Simulation summary

Compound, Space group, Case, Functional, Remark, Result
tetragonal NbAs, I4_1md, "unsupported (001) film with a thickness of 2.95 nm, made, 20 atomic layers, unlike faces with the top one Nb-terminated, 300 K, current along the more conductive in-plane <100> axis", PBEsol on rescaled r²SCAN geometries, not checked against measurements, width-normalized ballistic conductance at ΔEF = -0.2 eV 13.2 G₀/nm; width-normalized ballistic conductance at ΔEF = -0.1 eV 11.3 G₀/nm; width-normalized ballistic conductance at ΔEF = +0.1 eV 6.75 G₀/nm; width-normalized ballistic conductance at ΔEF = +0.2 eV 6.78 G₀/nm
orthorhombic ZrSi2, Cmcm, "unsupported (110) film with a thickness of 0.84 nm, made, 14 atomic layers, both faces Si-terminated and cut 0.37 Å above the next Si layer, 300 K, current along [1-10]", PBEsol on rescaled r²SCAN geometries, not checked against measurements, ballistic electrical conductance per unit transverse length 2.93 G₀/nm; specific ballistic conductance Gb/A 0.274 ×10¹⁵ S/m²; ballistic conductance per area normalized to the bulk value 1.13; conductivity relative to bulk at the same constant relaxation time 0.606
hexagonal Re, P6_3/mmc, "unsupported (0001) film with a thickness of 4.02 nm, made, 18 atomic layers, 300 K, current along [11-20]", PBEsol + non-self-consistent spin-orbit coupling on rescaled r²SCAN geometries, not checked against measurements; a lower magnetic state may have been missed, width-normalized ballistic conductance at ΔEF = -0.2 eV 60.1 G₀/nm; width-normalized ballistic conductance at ΔEF = -0.1 eV 53.6 G₀/nm; width-normalized ballistic conductance at ΔEF = +0.1 eV 46.7 G₀/nm; width-normalized ballistic conductance at ΔEF = +0.2 eV 46.2 G₀/nm
cubic TaN, Fm-3m, "unsupported (100) film with a thickness of 1.1 nm, made, 5 atomic layers, 300 K, current along [001]", PBEsol on rescaled r²SCAN geometries, not checked against measurements, width-normalized ballistic conductance at ΔEF = -0.2 eV 12.9 G₀/nm; width-normalized ballistic conductance at ΔEF = -0.1 eV 12.8 G₀/nm; width-normalized ballistic conductance at ΔEF = +0.1 eV 14.9 G₀/nm; width-normalized ballistic conductance at ΔEF = +0.2 eV 14.7 G₀/nm
IrSi, Pnma, "free-standing 1.88 nm thick (001) film, 24 atomic layers, both faces Si-terminated and cut 0.89 Å above the next Ir layer, 300 K, current along [100]", PBEsol + non-self-consistent spin-orbit coupling on rescaled r²SCAN geometries, not checked against measurements, ballistic electrical conductance per unit transverse length 4.04 G₀/nm; specific ballistic conductance Gb/A 0.167 ×10¹⁵ S/m²; ballistic conductance per area normalized to the bulk value 0.864; conductivity relative to bulk at the same constant relaxation time 0.569
tetragonal CuAl2, I4/mcm, "unsupported (100) film with a thickness of 0.8 nm, made, 8 atomic layers, both faces Al-terminated and cut 1.09 Å above the next Al layer, with 3.5 O atoms/nm² adsorbed in an ordered layer on the top face, 300 K, current along [001]", RPBE on rescaled r²SCAN geometries, not checked against measurements; partly reconstructed from the ideal cut, width-normalized ballistic conductance at ΔEF = -0.2 eV 5.71 G₀/nm; width-normalized ballistic conductance at ΔEF = -0.1 eV 4.78 G₀/nm; width-normalized ballistic conductance at ΔEF = +0.1 eV 5.09 G₀/nm; width-normalized ballistic conductance at ΔEF = +0.2 eV 4.85 G₀/nm
cubic AuAl2, Fm-3m, "unsupported (111) film with a thickness of 0.35 nm, made, 3 atomic layers, both faces Al-terminated and cut 0.87 Å above the next Au layer, 300 K, current along [10-1]", RPBE on rescaled r²SCAN geometries, not checked against measurements, ballistic electrical conductance per unit transverse length 4.52 G₀/nm; specific ballistic conductance Gb/A 0.995 ×10¹⁵ S/m²; ballistic conductance per area normalized to the bulk value 1.43; conductivity relative to bulk at the same constant relaxation time 1.31
trigonal Ta2N, P-3m1, "unsupported (0001) film with a thickness of 1.47 nm, made, 9 atomic layers, both faces Ta-terminated and cut 1.26 Å above the next N layer, 300 K, current along [1-100]", r²SCAN, not checked against measurements, ballistic electrical conductance per unit transverse length 8.59 G₀/nm; specific ballistic conductance Gb/A 0.453 ×10¹⁵ S/m²; ballistic conductance per area normalized to the bulk value 0.642; conductivity relative to bulk at the same constant relaxation time 0.466
Os, P63/mmc, "free-standing 1.08 nm thick (0001) film, 5 atomic layers, with 7.7 O atoms/nm² adsorbed in an ordered layer on the top face, 300 K, current along [11-20]", PBEsol on rescaled r²SCAN geometries, not checked against measurements, width-normalized ballistic conductance at ΔEF = -0.2 eV 14.6 G₀/nm; width-normalized ballistic conductance at ΔEF = -0.1 eV 14.7 G₀/nm; width-normalized ballistic conductance at ΔEF = +0.1 eV 15.7 G₀/nm; width-normalized ballistic conductance at ΔEF = +0.2 eV 16.1 G₀/nm
tetragonal W2N, I4_1/amd, "unsupported (101) film with a thickness of 0.38 nm, made, 6 atomic layers, both faces W-terminated and cut 0.94 Å above the next N/W layer, 300 K, current along [010]", PBEsol + non-self-consistent spin-orbit coupling on rescaled r²SCAN geometries, not checked against measurements, width-normalized ballistic conductance at ΔEF = -0.2 eV 2.73 G₀/nm; width-normalized ballistic conductance at ΔEF = -0.1 eV 2.64 G₀/nm; width-normalized ballistic conductance at ΔEF = +0.1 eV 3.47 G₀/nm; width-normalized ballistic conductance at ΔEF = +0.2 eV 3.33 G₀/nm
cubic OsAl, Pm-3m, "unsupported (110) film with a thickness of 4.03 nm, made, 19 atomic layers, 300 K, current along [001]", RPBE on rescaled r²SCAN geometries, not checked against measurements, width-normalized ballistic conductance at ΔEF = -0.2 eV 63.4 G₀/nm; width-normalized ballistic conductance at ΔEF = -0.1 eV 60.4 G₀/nm; width-normalized ballistic conductance at ΔEF = +0.1 eV 57.0 G₀/nm; width-normalized ballistic conductance at ΔEF = +0.2 eV 53.0 G₀/nm
hexagonal Co, P6_3/mmc, "unsupported (0001) film with a thickness of 1.19 nm, made, 6 atomic layers, with 9.6 Cl atoms/nm² adsorbed in an ordered layer on the top face, 300 K, current along [1-100]", GGA-PBEsol, not checked against measurements; the adsorbed atoms are so close that they probably repel and overlap, width-normalized ballistic conductance at ΔEF = -0.2 eV 15.6 G₀/nm; width-normalized ballistic conductance at ΔEF = -0.1 eV 15.9 G₀/nm; width-normalized ballistic conductance at ΔEF = +0.1 eV 17.0 G₀/nm; width-normalized ballistic conductance at ΔEF = +0.2 eV 17.7 G₀/nm